Simulation summary

HSE06 run on A-La2O3, H–Si defect pair (H_i–Si_La), most stable geometry for each charge state (remark: not checked against measurements) finished: charge-state transition level (2+/0) referenced to the VBM = 3.55 eV, shift per unit pressure of the (+2/0) defect level measured from the valence band edge, E_T − E_V = -7 meV/GPa, pressure coefficient of the depth of the (+2/0) charge transition level below the conduction band edge = 12 meV/GPa
r²SCAN+rVV10 run on β-Si3N4 (0001) slab with 6.0 surface NH2 and 6.0 surface NH per square nanometer, etch step (*N)SiF3 + HCl(g) + H2O(g) → *NH + H2O(g) + SiClF3(g) (HCl breaking the last Si-N back bond, with H2O as the proton's relay; once the site has reacted with 2 HF; the site also has a dative bond), A = 1.50 nm² per surface cell (remark: other bonds change too; the reference surface relaxed to a lower form; the saddle covers only a later part of the step) finished: lower-bound estimate of the imaginary harmonic frequency at the transition state = 166 1/cm
r2SCAN run on HfN (space group Fm-3m), W diffusing by the vacancy mechanism, on the Hf sublattice, in a pair with one Hf vacancy (remark: this method missed its lab check) finished: activation energy of diffusion at a fixed vacancy concentration = 4.07 eV
harmonic transition-state theory on rev-vdW-DF2 run on the reaction N2H4* + F* → NH2NH* + HF* on Mo(110) precovered with 7.1 F per nm², 1.12 nm² cell (remark: this method missed its lab check on clean surfaces' barriers; the layer rearranges into a higher form than its reference, and a lower one may exist; an adsorbed state may be short-lived) finished: lg(k_rev/s⁻¹) at 300 °C, site-normalised, unit coverages = 10.4
LAK on r²SCAN geometries run on amorphous multicomponent oxide with In, Ga and Zn cations in a mole ratio of 1:1:4, O atom (bonded to 1 In, 1 Ga and 1 Zn; 3.95 Å from the defect) at interstitial H (charge -1; as a hydroxyl; nearest metals In at 2.4 Å, Zn at 2.5 Å, In at 2.6 Å, Zn at 2.6 Å and Ga at 3.5 Å) (remark: such values missed their lab check; a learned potential made the glass; it may ionize in a larger cell; metals trap two of the electrons, and in HSE06 such forms are almost never as stable as charge +1) finished: electric quadrupole coupling constant C_Q of the O-17 nucleus = 4.01 MHz
r²SCAN+rVV10 run on originally adsorbate-free amorphous InGaZnO4 following oxygen-to-chlorine exchange (0.9 O removed per nm², 2 Cl added per O removed), A = 1.16 nm² per surface cell (remark: one patch of a glass that a learned potential made) finished: mean net atomic charge (Bader) before modification, surface Zn that gains 1 added Cl neighbours = 1.29 e, mean Bader charge of surface Zn bonded to 1 added Cl, after modification = 1.28 e, d_bb(Zn–O), mean over intact back bonds, before modification, surface Zn bonded to 1 added Cl = 1.950 Å, mean interatomic distance along intact Zn–O back bonds in the modified surface, for surface Zn binding 1 added Cl = 1.952 Å
B3LYP-D4/C-PCM run on hydrolytic cleavage of the gallium–arsenic bond of the GaAs model compound Ga(OH)2(H2O)-AsH2 by H2O in an aqueous medium, 1 further explicit water, in pure water, hydrolysis (remark: this method missed its lab check; the metal has fewer neighbors than in many solids, so may react far more easily than its film; the metal may hold too few waters; ωB97M-V's barriers on metals are below measured ones) finished: G(top) − G(bottom) at 25 °C for the two points that set the ωB97M-V barrier = 69.0 kJ/mol
r²SCAN+rVV10 run on bare W(110) surface, reaction HfCl4 → HfCl3* + Cl* at a full inhibitor layer of butylamine (bound by BuNH2 → C4H10N* + ½ H2; 6.1 per nm²), less one molecule per cell,, slab cell with a surface area of 1.48 nm² (remark: not checked against measurements; the inhibitors move aside, over an unknown barrier) finished: energy of the adsorbed products relative to the separated reactants = 0.07 eV
r2SCAN run on Al2Ti (space group Cmmm), interstitial C, a < b setting (remark: not checked against measurements) finished: formation energy above that of the most favorable C site, at the Al-rich extreme where the formation energy of a native defect falls to zero = 0.00 eV, formation energy above that of the most favorable C site, at the Ti-rich extreme where the formation energy of a native defect falls to zero = 0.00 eV, formation energy above that of the most favorable C site, for chemical potentials at the middle of their allowed range = 0.00 eV
binary-encounter-Bethe (BEB) theory on Hartree-Fock orbitals with an ωB97M-V threshold run on gaseous OF2, name: oxygen difluoride (remark: not checked against measurements) finished: E(σ_max) for electron-impact ionization = 125 eV
r²SCAN+rVV10 run on H/Si(001)-(2×1) (fully covered apart from the reacting sites), band of the bend of SiH bonded to Ge and two Si (2 modes per cell) at the reacting site after the step SiH4(g) → SiH3* + H* (at the two atoms of one dimer (bare Si and bare Ge)), A_cell = 2.4 nm² (remark: not checked against measurements; this method's intensities are noisy on Si and Ge, and weak ones by twofold or more; the product may have lower forms) finished: infrared intensity per cell for polarization perpendicular to the surface = 0.5 km/mol
r²SCAN+rVV10 run on C2H4 adsorbed on a free monolayer of MoS2, coverage 0.72 per nm², intact finished: smallest interatomic distance between non-bonded adsorbate C and surface S atoms = 3.49 Å, largest-magnitude change in C-C bond length on adsorption (signed) = 0.001 Å, largest-magnitude change in C-H bond length on adsorption (signed) = 0.001 Å
B2GP-PLYP-D3(BJ)//ωB97X-D3(BJ) run on gaseous In(acac), name: (acetylacetonato)indium (remark: not checked against measurements; the ion is at best metastable) finished: adiabatic electron affinity = -0.07 eV, anion VDE = 0.26 eV
r²SCAN + SOC + Boltzmann transport with a constant mean free path run on LaRh2Si2 (space group I4/mmm), DFT-r2SCAN optimised crystal structure (remark: the same calculation in r2SCAN missed its lab check) finished: apparent carrier concentration from the magnitude of the mean Hall coefficient at 295 K = 13.8 ×10²² cm⁻³, Hall mobility per nm of mean free path at 295 K = 0.286 cm²/Vs
LDA run on h-BN-like AlN with 25% Sc substitution on the cation sublattice, layers constrained to be planar, on a wurtzite-phase (0001) template at +1% epitaxial strain, single quasirandom Al36Sc12N48 supercell (remark: not checked against measurements) finished: total energy difference with respect to the wurtzite-phase film = 170.3 meV per formula unit
r2SCAN run on Ag diffusion along the Σ7 (321)[-111] symmetric tilt grain boundary in fcc Au (remark: this method missed its lab check) finished: vacancy-mediated migration barrier of substitutional Ag on Au sites along [-111], as an Ag–vacancy pair = 0.43 eV, vacancy-mediated migration barrier of substitutional Ag on Au sites along [1-45], as an Ag–vacancy pair = 0.50 eV
r2SCAN run on near-interfacial H_i defect in an a-Al2O3/a-InGaZnO4 stack, within amorphous InGaZnO4, 2.2 Å off interface 2, attached to 1 O in charge state q = +1, to 1 In in charge state q = -1 (remark: one site in one model; one charge is only metastable; the glass itself may hold the carrier; the same calculation in HSE06 missed its lab check) finished: (+1/-1) charge transition level above the VBM of amorphous InGaZnO4 = 2.47 eV
ωB97X-D3(BJ) run on gaseous Te(OH)(OMe)⁻, doublet, anion of: hydroxo(methoxo)tellurium finished: shortest centre–ligand Te–O bond distance = 2.140 Å, max. central atom-ligand distance d(Te-O) = 2.151 Å, angle between two Te–O bonds = 172 °
RPBE//rev-vdW-DF2 run on reaction Rh(cod)(Cp)* + O* → Rh(cyclo[CH2CH2CHCHCH2CHCHCH])(Cp)* + OH* on Rh(111) precovered with 5.1 O per nm², 1.57 nm² cell, cod: 1,5-cyclooctadiene (remark: the clean surface's cell may differ in width; it binds differently on the clean surface) finished: ΔΔE_TS (covered − clean, each vs. gas phase) = 0.32 eV
r2SCAN run on amorphous ternary oxide containing indium and gallium in a mole ratio of 1 to 2, O atom (bonded to 2 In and 1 Ga; to 2 In and 2 Ga without the defect; 2.33 Å from the defect) at an O vacancy holding one H (charge +1; as H on metal; the missing O was bonded to 1 In and 2 Ga; nearest metals Ga at 1.9 Å, Ga at 2.0 Å, In at 2.3 Å, In at 3.3 Å and Ga at 3.5 Å) (remark: such values missed their lab check; a learned potential made the glass) finished: electric quadrupole coupling constant C_Q of the O-17 nucleus = 5.62 MHz, asymmetry parameter η of the electric field gradient tensor = 0.19
r²SCAN+rVV10 run on Ru_3/ZnO(10-10) (wurtzite, bare surface), most stable flat-lying geometry (remark: the flat form isn't level) finished: r_min(Ru-Ru) within the cluster = 2.31 Å, shortest interatomic distance to O in the surface = 2.10 Å, net atomic charge summed over the cluster, Bader method = 0.48 e, total Hirshfeld spin moment of the cluster = 5.9 μB, cluster–support adhesion energy, E_adh (gas-phase cluster fixed in the adsorbed geometry as reference, positive for binding) = 4.91 eV
LAK on r²SCAN geometries run on amorphous multicomponent oxide with In, Ga and Zn cations in a mole ratio of 1:2:1, O atom (bonded to 2 In and 1 Ga; 3.50 Å from the defect) at interstitial H (charge +1; as a hydroxyl; nearest metals In at 2.7 Å, Ga at 2.9 Å, In at 2.9 Å, Ga at 3.2 Å and Ga at 3.3 Å) (remark: such values missed their lab check; a learned potential made the glass; includes a lasting rearrangement of the glass) finished: electric quadrupole coupling constant C_Q of the O-17 nucleus = -4.05 MHz
r²SCAN+rVV10 run on SiH2Cl2 adsorbed on the α-cristobalite SiO2 (101) surface with 2.4 OSiMe3 nm⁻² and 2.4 OH nm⁻², molecular adsorption, coverage 0.61 nm⁻² (remark: not checked against measurements; distant slab atoms move, so it may depend on the cell's size; one of several forms of this termination) finished: adsorption energy, negative when adsorption is favourable = -0.45 eV
r²SCAN+rVV10 run on one HCl molecule on free-standing monolayer h-BN with a four-atom hole (one N and its three neighbours) whose 6 rim atoms are replaced by O, in its physisorption well finished: minimum H(molecule)–B(membrane) separation = 2.90 Å, Cl-H bond length in the molecule = 1.289 Å, largest sheet-atom displacement = 0.05 Å, net spin magnetic moment μ_s = 0.00 μB